Simulation summary

Q: What does PET-OMat-S (machine-learned potential) give for IrCo₄Ni₂ (space group R3m, no. 160)?
A: The arithmetic mean of the Voigt and Reuss shear moduli is 107.9 GPa, the Hill Young's modulus E_H is 274.9 GPa, the c11 is 388.3 GPa, the c12 is 136.6 GPa, the c13 is 99.41 GPa and the c33 is 382.4 GPa.

Q: What does PET-MAD-S 1.6 (machine-learned potential) give for BaAu₄Sb₂ (space group R3̄m, no. 166)?
A: The enthalpy of formation is -0.37 eV/atom.

Task: estimate the LAK result for CoAl₆Ge₂ (space group P6̄2m, no. 189) (P6̄2m atomic arrangement with 42% mixed pairs) (remark: doubtful: it includes the strain energy of another functional's geometry).
Answer: relative energy taking the P6̄2m atomic ordering with 50% unlike-species pairs as zero 165.0 meV per atom

Task: estimate the GGA-PBEsol result for MnNi₇ (space group I4/mmm, no. 139).
Answer: magnetic moment 0.92 μ_B/atom

Q: What does LDA give for ordered Sc₃Te₀.₅Se₀.₅ (space group Amm2, no. 38)?
A: The calculated energy gap is 0.00 eV.

Task: estimate the SevenNet-0 (machine-learned potential) result for Hf3Mo2C3N2 (space group I4/mmm).
Answer: volume per atom 11.6 Å³ per atom

Task: estimate the GGA-PBEsol result for YMnC₂ (space group Cmcm, no. 63) (90° spin spiral).
Answer: volume per atom 11.6 Å³ per atom

Task: estimate the OFR2 result for VFe₂ (space group I4/mmm, no. 139) (remark: doubtful).
Answer: calculated energy gap 0.00 eV

Q: What does OFR2 give for Y5CuIn4 (space group P4/mmm) (remark: doubtful: it includes the strain energy of another functional's geometry)?
A: The enthalpy of formation is -0.51 eV/atom.

Q: What does HSE06 give for Ba₈Cd₃Cu₃Zn₂ (space group P1, no. 1)?
A: The density of states within about 0.4 eV of the Fermi energy is 0.773 states/eV per atom.

Q: What does RPA@r2SCAN give for Sr₂PdCd (space group P4/mmm, no. 123)?
A: The enthalpy of formation is -0.40 eV/atom.

Q: What does r2SCAN+D3(BJ) give for Hf2ZrSnS8 (space group P1) (at 0.5 GPa)?
A: The lattice parameter a is 6.892 Å, the unit-cell parameter b is 7.265 Å, the c-axis lattice parameter is 11.23 Å, the density is 5.114 g/cm3, the nearest-neighbor distance averaged over all atoms is 2.532 Å and the minimum first-shell coordination distance d_min of Zr is 2.539 Å.

Task: estimate the N12-SX result for Ga2InPAs2 (space group P3m1) (+1.5% biaxial strain in the (0001) plane).
Answer: calculated minimum direct energy gap 0.998 eV

Q: What does GGA-PBEsol give for Rb₃CoH₆ (space group Fm3̄m, no. 225)?
A: The lowest optical phonon frequency at Γ (imaginary shown as negative) is 81.50 cm⁻¹, the E_onset (α = 10 μm⁻¹) is 3.782 eV, the R(589 nm) is 12.41 %, the index of refraction at 589 nm is 2.088, the extinction coefficient at 589 nm is 0.002 and the index of refraction at 193 nm is 1.377.

Task: estimate the GGA-PBEsol result for RhCo₃ (space group P6̄m2, no. 187).
Answer: lattice parameter a 2.554 Å, c-axis lattice parameter 8.074 Å, density 10.19 g/cm3 and nearest-neighbor distance averaged over all atoms 2.460 Å

Task: estimate the r²SCAN result for Y8Te3 (space group C2/m) (-1% biaxial strain in the (100) plane).
Answer: volume per atom 29.7 Å³ per atom

Task: estimate the r²SCAN result for CsScSe₂ (space group C2/c, no. 15).
Answer: speed of sound (shear waves, polycrystal) 1.250 km/s and Debye temperature from elastic constants 122.3 K

Task: estimate the r²SCAN result for La2Y4Au4ZnAgIn6 (space group Imm2).
Answer: enthalpy of formation -0.76 eV/atom

Task: estimate the r2SCAN+D3(BJ) result for C₃H₃BrN₂O₃ (space group P2₁/m, no. 11).
Answer: volume per atom 11.7 Å³ per atom

Q: What does PBEsol+DMFT give for Cr₃As (space group Pm3̄n, no. 223)?
A: The largest lasting magnetic moment of any d shell in the paramagnetic regime is 0.217 Bohr magnetons, the highest instantaneous on-site magnetic moment of the d electrons is 1.971 Bohr magnetons and the m*/m_band is 1.304.

Q: What does PET-OMAD-S (machine-learned potential) give for Pt4In3Ga (space group I4/mmm) (remark: without LO-TO splitting)?
A: The highest-frequency Γ mode without LO–TO splitting is 197 cm⁻¹.

Q: What does r²SCAN give for Pt₃AgAu (space group Cm, no. 8) (Cm ordering)?
A: The density of states within about 0.4 eV of the Fermi energy is 0.838 states/eV per atom.

Task: estimate the LAK result for LiScRhPt (space group F4̄3m, no. 216) (in the unit cell of MgScRhPt).
Answer: density of states within about 0.2 eV of the Fermi energy 0.344 states/eV per atom and mean Fermi velocity ⟨v_F⟩ 7.820 10⁵ m/s

Task: estimate the GGA-PBEsol result for TlInF₆ (space group R3̄, no. 148).
Answer: arithmetic mean of the Voigt and Reuss shear moduli 16.08 GPa, Hill Young's modulus E_H 36.76 GPa, c11 31.94 GPa, c12 -3.30 GPa and c13 19.40 GPa